C (Fd-3m), N on C's site next to N on C's site, charge +1, D3d symmetry, atom: the other of the defect's two N, with 3 C as neighbours
functional: HSE06 at r2SCAN's lattice
ωE (stiffest axis, all other atoms clamped): 951 cm^-1

zircon-type ZrSiO₄, P-for-Si substitution, charge -1, Cs symmetry, atom: the defect's P, with 3 O and 1 Si as neighbours
functional: PBEsol at r2SCAN's lattice
ωE (stiffest axis, all other atoms clamped): 703 cm^-1